Computed values

* fluorinated wurtzite ZnO(0001), with 5.6 bridging F per nm², recoil ejection of Zn from the surface, kick along the outward normal to the Zn atom, which has 3 Zn-O and 2 Zn-F bonds to the surface and lies 1.10 Å below the highest atom, 1.08 nm² cell at 0 K, one trajectory after a recoil of 5.727 eV, the departing fragment being the kicked atoms with any ligands that hung on them, less any that have broken away: r2SCAN molecular dynamics inward force on the departing fragment at 14.23 fs 2.69 eV/Å, inward force on the departing fragment at 26.84 fs 3.29 eV/Å, inward force on the departing fragment at 44.58 fs 2.92 eV/Å, inward force on the departing fragment at 71.58 fs 1.51 eV/Å, inward force on the departing fragment at 119.58 fs -0.07 eV/Å, inward force on the departing fragment at 173.58 fs -0.38 eV/Å
* hydroxylated monoclinic HfO2(001), with 7.6 bridging OH per nm², then modified (OH replaced by F: 5.7 per nm²), recoil ejection of Hf from the surface, kick along the outward normal to the Hf atom, which has 4 Hf-O and 2 Hf-F bonds to the surface and lies 1.16 Å below the highest atom, 1.06 nm² cell at 0 K, one trajectory after a recoil of 21.52 eV, the departing fragment being the kicked atoms with any ligands that hung on them, less any that have broken away: r2SCAN molecular dynamics (remark: may be off, as the trajectory didn't conserve energy well) inward force on the departing fragment at 110.8 fs -0.44 eV/Å, inward force on the departing fragment at 136.04 fs 1.76 eV/Å, inward force on the departing fragment at 166 fs -7.09 eV/Å, inward force on the departing fragment at 191.5 fs 3.07 eV/Å, inward force on the departing fragment at 221.5 fs -1.96 eV/Å, inward force on the departing fragment at 253 fs -1.77 eV/Å
* rearranged amorphous SiO<sub>2</sub> with OH, then modified by adding 0.7 HF per nm², recoil ejection of SiF(OH) from the surface, outward normal recoil of the entire SiF(OH) group, E = 15.68 eV (2 Si-O bonds to the substrate, Si depth 2.58 Å from the topmost atom), 1.45 nm² lateral cell, 0 K, 1 trajectory, ejected fragment = kicked atoms + ligands carried along − any that split off: r2SCAN molecular dynamics (remark: a learned potential made the glass) inward force on the departing fragment at 154.25 fs -0.80 eV/Å, inward force on the departing fragment at 191.75 fs 1.34 eV/Å
* β-Si3N4(0001) with 6.0 NH2 and 6.0 NH per nm², then modified (NH2 replaced by Cl: 0.7 per nm²), recoil ejection of SiCl from the surface, outward normal recoil of the entire SiCl group, E = 37.37 eV (3 Si-N bonds to the substrate, Si depth 2.30 Å from the topmost atom), 1.50 nm² lateral cell, 0 K, 1 trajectory, ejected fragment = kicked atoms + ligands carried along − any that split off: r2SCAN molecular dynamics inward force on the departing fragment at 5.08 fs 7.58 eV/Å, inward force on the departing fragment at 10.23 fs 9.27 eV/Å, inward force on the departing fragment at 15.46 fs 6.24 eV/Å, inward force on the departing fragment at 21.62 fs 3.73 eV/Å, inward force on the departing fragment at 26.93 fs 3.43 eV/Å, inward force on the departing fragment at 33.24 fs 3.66 eV/Å